DFT results

HSE06 ΔSCF on r2SCAN+rVV10 geometries run on α-cristobalite SiO2(101) with 4.9 Q³ silanols/nm², C atom (in C3H9O4Si; bonded to 3 H and Si) of the adsorbed product of the step O-SiHMe(OEt)* + O3 → O-SiMe(OEt)(OOOH)* (earlier: SiHMe(OEt)2 binds at O-H and loses OEt as EtOH), coverage 0.61 per nm² (remark: not checked against measurements; the product may have lower forms) finished: core-level C 1s binding-energy shift (relative to C bonded to 3 H and Si in gaseous SiHMe(OEt)2) = 0.42 eV
HSE06 ΔSCF on r2SCAN+rVV10 geometries run on bare Ge(100) in the p(2×2) buckled-dimer reconstruction, C atom (bonded to 3 H and N; one of 6 alike) of intact adsorbed SiH(NMe2)3, coverage 0.78 per nm² (remark: not checked against measurements) finished: ΔEB(C 1s) relative to gas-phase 3DMAS (C bound to 3 H and N) = 0.99 eV
r2SCAN ΔSCF on r2SCAN+rVV10 geometries run on hydroxylated (0001) surface of α-Al2O3 with a bridging OH density of 15.3 nm⁻², C atom (in C10H14IrO4; bonded to H and 2 C; C-C 1.40 to 1.42 Å) of the adsorbed product of the step O-H* + Ir(acac)3 → O-Ir(acac)2* + Hacac, coverage 0.73 per nm² (remark: not checked against measurements; the product may have lower forms) finished: core-level C 1s binding-energy shift (relative to C bonded to H and 2 C in gaseous Ir(acac)3) = -1.61 eV, initial-state part of the C 1s shift (relative to C bonded to H and 2 C in gaseous Ir(acac)3) = -0.98 eV, final-state (screening) part of the C 1s shift (relative to C bonded to H and 2 C in gaseous Ir(acac)3) = -0.63 eV
PBEsol ΔSCF on r2SCAN+rVV10 geometries run on bare Si0.5Ge0.5(100), with buckled dimers (p(2×2)), C atom (bonded to 3 H and Si; one of 2 alike) of intact adsorbed SiMe2(NMe2)2, coverage 0.82 per nm² (remark: not checked against measurements; one random arrangement of the alloy; at best metastable, as a reacted form is lower) finished: C 1s XPS chemical shift vs. C bonded to 3 H and one Si in gas-phase BDMADMS = -0.21 eV
r2SCAN ΔSCF on r2SCAN+rVV10 geometries run on pristine (0001) facet of β-phase Si3N4, C atom (bonded to 3 H and C; C-C 1.53 Å) of intact adsorbed Ru(EtCp)2, coverage 0.67 per nm² (remark: not checked against measurements; the surface is metastable, as it has a lower form; partly dissociated, with a bond stretched by over 18%) finished: core-level C 1s binding-energy shift (relative to C bonded to 3 H and C in gaseous Ru(EtCp)2) = 0.20 eV, initial-state part of the C 1s shift (relative to C bonded to 3 H and C in gaseous Ru(EtCp)2) = 1.25 eV, final-state (screening) part of the C 1s shift (relative to C bonded to 3 H and C in gaseous Ru(EtCp)2) = -1.05 eV
HSE06 ΔSCF on r2SCAN+rVV10 geometries run on bare (-111) surface of monoclinic HfO2, C atom (in C4H10N; bonded to 3 H and C; one of 2 alike) of the adsorbed product of the step SiH2(NEt2)2 → SiH2(NEt2)* + NEt2*, coverage 0.76 per nm² (remark: not checked against measurements; the product may have lower forms) finished: ΔBE(C 1s) relative to the C bonded to 3 H and C in gaseous bis(diethylamino)silane = -0.75 eV
r2SCAN ΔSCF on r2SCAN+rVV10 geometries run on Ir(111)-(2×2) with 0.25 ML of O in fcc sites, C atom (bonded to N and 3 C) of intact adsorbed tBuNH2, coverage 0.98 per nm² (remark: not checked against measurements) finished: core-level C 1s binding-energy shift (relative to C bonded to N and 3 C in gaseous tBuNH2, after adding the adsorbate-free surface's work function) = 0.05 eV, initial-state part of the C 1s shift (relative to C bonded to N and 3 C in gaseous tBuNH2, after adding the adsorbate-free surface's work function) = 1.91 eV, final-state (screening) part of the C 1s shift (relative to C bonded to N and 3 C in gaseous tBuNH2, after adding the adsorbate-free surface's work function) = -1.86 eV
all-electron r2SCAN ΔSCF on r2SCAN+rVV10 geometries run on gaseous ethylmethylamine (HNEtMe), C atom (bonded to 3 H and C), isolated molecule finished: ΔEB(C 1s) relative to C bound to 4 H in CH4(g) = -0.25 eV
r2SCAN ΔSCF on r2SCAN+rVV10 geometries run on clean (111) surface of copper, C atom (bonded to 3 H and N; one of 2 alike) of intact adsorbed (3-dimethylaminopropyl)dimethylindium, coverage 1.14 per nm² (remark: not checked against measurements; partly dissociated, with a bond stretched by over 18%; at best metastable, as a reacted form is lower) finished: core-level C 1s binding-energy shift (relative to C bonded to 3 H and N in gaseous InMe2(dmp), after adding the adsorbate-free surface's work function) = -1.53 eV, initial-state part of the C 1s shift (relative to C bonded to 3 H and N in gaseous InMe2(dmp), after adding the adsorbate-free surface's work function) = 0.59 eV, final-state (screening) part of the C 1s shift (relative to C bonded to 3 H and N in gaseous InMe2(dmp), after adding the adsorbate-free surface's work function) = -2.12 eV
HSE06 ΔSCF on r2SCAN+rVV10 geometries run on fluorine-terminated silicon (111) with one fluorine atom on each outermost silicon atom, C atom (bonded to H, N and C; one of 2 alike) of intact adsorbed pyridine, coverage 0.87 per nm² (remark: not checked against measurements; an idealized termination; less sure, as electrons probably drifted into a level that the hole pulls down) finished: ΔBE(C 1s) relative to C bonded to H, N and C in gaseous pyridine = 1.25 eV
r2SCAN ΔSCF on r2SCAN+rVV10 geometries run on bare NiSi(010), in the setting Pnma, whose b is the shortest axis, C atom (bonded to 3 H and C; one of 4 alike) of intact adsorbed SiH3(NiPr2), coverage 0.89 per nm² (remark: not checked against measurements; the thin slab distorts; the surface is metastable, as it has a lower form) finished: work-function-corrected C 1s BE shift (adsorbate-free surface Φ added) relative to C bonded to 3 H and C in gas-phase SiH3(NiPr2) = -0.91 eV
r2SCAN ΔSCF on r2SCAN+rVV10 geometries run on surface-hydroxylated bixbyite-structured In2O3(111) bearing 3.4 bridge-bonded OH per nm², C atom (in C9H17N2Zr; bonded to H, 2 C and Zr; one of 5 alike) of the adsorbed product of the step O-H* + ZrCp(NMe2)3 → O-Zr(C5H5)(NMe2)2* + HNMe2, coverage 0.56 per nm² (remark: not checked against measurements; the product may have lower forms) finished: ΔEB(C 1s) relative to C(H, 2 C, Zr) in gaseous ZrCp(NMe2)3 = -0.33 eV, initial-state part of the C 1s shift (relative to C bonded to H, 2 C and Zr in gaseous ZrCp(NMe2)3) = 0.43 eV, final-state (screening) part of the C 1s shift (relative to C bonded to H, 2 C and Zr in gaseous ZrCp(NMe2)3) = -0.76 eV